Simulation summary

TaC [Fm-3m], randomly placed F atoms on C sites, 2.9 per 100 lattice sites, or 6% of the C sites, atoms at rest, averaged over directions | LDA + Kubo-Greenwood on PBEsol geometries (remark: not checked against measurements) | residual electrical resistivity: 52.0 uOhm cm | ratio of residual resistivity ρ0 to defect content: 18 μΩ cm per % of sites
TiAl [P4/mmm], randomly placed Ti vacancies, 11.8 per 100 lattice sites, or 24% of the Ti sites, atoms at rest, averaged over directions | PBEsol + Kubo-Greenwood (remark: not checked against measurements; the lattice partly rebuilt itself on relaxing; a cell changed shape, which a film might not allow; not fully relaxed) | residual electrical resistivity: 200 uOhm cm | ratio of residual resistivity ρ0 to defect content: 17 μΩ cm per % of sites
OsAl [Pm3̄m, No. 221], anti-site disordering, direction-averaged, atomic motion neglected, long-range order 0.00, ordered limit 1, random limit 0 | PBEsol + Kubo-Greenwood (remark: not checked against measurements; run without spin, though such a defect may be magnetic; the lattice partly rebuilt itself on relaxing; a cell changed shape, which a film might not allow) | residual electrical resistivity: 193 uOhm cm
TiSi2 [Cmcm], randomly placed Ti atoms on Si sites, 6.1 per 100 lattice sites, or 9% of the Si sites, atoms at rest, averaged over directions | PBEsol + Kubo-Greenwood (remark: not checked against measurements) | residual electrical resistivity: 185 uOhm cm | ratio of residual resistivity ρ0 to defect content: 31 μΩ cm per % of sites
Al₃Zr [I4/mmm, No. 139], random distribution of interstitial oxygen, D0_23 structure, 12.0 defects per 100 lattice sites, static lattice, orientationally averaged | PBEsol + Kubo-Greenwood (remark: not checked against measurements) | residual electrical resistivity: 195 uOhm cm | ratio of residual resistivity ρ0 to defect content: 16 μΩ cm per % of sites
Zr₂Si with an amorphous structure, melt-quench model, fixed atomic positions | PBEsol + Kubo-Greenwood (remark: the same calculation in r2SCAN missed its lab check on glasses; a learned potential made the glass) | ρ0: 178 uOhm cm
Ir₂₀Al₈₀ with an amorphous structure, melt-quench model, fixed atomic positions | r2SCAN + Kubo-Greenwood on PBEsol geometries (remark: this method missed its lab check on glasses; a learned potential made the glass) | ρ0: 176 uOhm cm
Mo₃Al [Pm3̄n, No. 223], Al randomly substituted for Mo, c = 6.2/100 per lattice site, or 8% relative to Mo sites only, static ions, directional average | r2SCAN + Kubo-Greenwood on PBEsol geometries (remark: not checked against measurements) | residual electrical resistivity: 129 uOhm cm | ratio of residual resistivity ρ0 to defect content: 21 μΩ cm per % of sites